Computed values

When zirconium-site gallium in monoclinic ZrO<sub>2</sub> (space group P2<sub>1</sub>/c) (charge +1, spin 1, about C1 symmetry, nucleus: Zr with 7 O at 2.06 to 2.27 Å, 3.72 Å from the atom with the most spin) is calculated with DD-PBE0 on HSE06 geometries (remark: a lower, rearranged state exists; the isotropic part lacks core polarization), the b(⁹¹Zr) (axial hf coupling, A∥ = a + 2b) is -0.29 MHz.